hexagonal NaHgP (P63mc), lattice parameters set to NaSnP values
functional: DFT (PBEsol)
mean distance to the nearest neighbour: 2.642 Å
mean distance from the Hg site to its 3 nearest neighbours: 2.439 Å

GaGe2SbS5, two-dimensional (2D) nanosheet
functional: DFT (PBE)
mean distance to the nearest neighbour: 2.616 Å
height between the outermost atoms: 12.40 Å
lattice constant a: 3.786 Å
mean distance from the Ga site to its 6 nearest neighbours: 2.598 Å

orthorhombic NbTiSi4 (F222), lattice parameters set to HfTiSi4 values
functional: DFT (PBEsol)
mean distance to the nearest neighbour: 2.577 Å
mean distance from the Nb site to its 10 nearest neighbours: 2.736 Å

monoclinic TiCo2PtSi4 (Pm), -3% [100] uniaxial strain, lateral dimensions fixed
functional: DFT (PBE)
mean distance to the nearest neighbour: 2.331 Å
shortest distance from Pt to its first shell of neighbours: 2.424 Å
longest distance from Pt to its first shell of neighbours: 2.889 Å

TiCo2Al2 (I4/mmm), +2% biaxial strain in the (001) plane, other dimensions held
functional: DFT (PBE)
mean distance to the nearest neighbour: 2.561 Å
shortest distance from Co to its first shell of neighbours: 2.451 Å
longest distance from Co to its first shell of neighbours: 2.930 Å

rhombohedral double perovskite Ba2BiTaO6, +2% biaxial strain parallel to (0001), zero out-of-plane strain
functional: DFT (PBEsol)
mean distance to the nearest neighbour: 2.202 Å
shortest distance from Ba to its first shell of neighbours: 2.779 Å
longest distance from Ba to its first shell of neighbours: 3.139 Å

orthorhombic AgGaSeTe (Fmmm), lattice parameters set to InGaSeTe values
functional: DFT (PBEsol)
mean distance to the nearest neighbour: 2.715 Å
mean distance from the Ag site to its 10 nearest neighbours: 3.376 Å

Sr4Al2PN (Amm2), on the lattice of Sr4In2PN
functional: r2SCAN meta-GGA
mean distance to the nearest neighbour: 2.817 Å
mean distance from the Al site to its 2 nearest neighbours: 3.047 Å

tetragonal aluminum vanadate (I-4m2), +1% biaxial strain parallel to (100), zero out-of-plane strain
functional: DFT (PBE)
mean distance to the nearest neighbour: 1.888 Å
shortest distance from V to its first shell of neighbours: 1.874 Å
longest distance from V to its first shell of neighbours: 1.902 Å

monoclinic Sr2HfRuO6 (C2/m), +4.5% biaxial strain parallel to (001), zero out-of-plane strain
functional: r2SCAN meta-GGA
mean distance to the nearest neighbour: 2.175 Å
shortest distance from Sr to its first shell of neighbours: 2.679 Å
longest distance from Sr to its first shell of neighbours: 3.111 Å

Lu (Fm-3m)
functional: DFT (PBEsol)
remark: doubtful
mean distance to the nearest neighbour: 3.390 Å
mean distance from the Lu site to its 12 nearest neighbours: 3.390 Å

tetragonal potassium hexabromostannate (P4/mnc), +2% [100] uniaxial strain, lateral dimensions fixed
functional: DFT (PBE)
mean distance to the nearest neighbour: 2.846 Å
shortest distance from K to its first shell of neighbours: 3.512 Å
longest distance from K to its first shell of neighbours: 3.853 Å

pyrite-type NiS2 (Pa-3), +2% biaxial strain in the (001) plane, other dimensions held
functional: DFT (PBEsol)
mean distance to the nearest neighbour: 2.167 Å
shortest distance from Ni to its first shell of neighbours: 2.322 Å
longest distance from Ni to its first shell of neighbours: 2.372 Å

orthorhombic CrMoN2 (Pmm2), +2% biaxial strain parallel to (001), zero out-of-plane strain
functional: DFT (PBE)
mean distance to the nearest neighbour: 2.122 Å
shortest distance from Cr to its first shell of neighbours: 2.110 Å
longest distance from Cr to its first shell of neighbours: 2.126 Å

orthorhombic ZrTiGe2 (Pmma), under +4.5% shear between [010] and [001]
functional: DFT (PBEsol)
mean distance to the nearest neighbour: 2.694 Å
shortest distance from Ge to its first shell of neighbours: 2.694 Å

Li2CdPb (Fm-3m), on the lattice of Li2CdSb
functional: DFT (PBEsol)
mean distance to the nearest neighbour: 2.901 Å
mean distance from the Pb site to its 8 nearest neighbours: 2.901 Å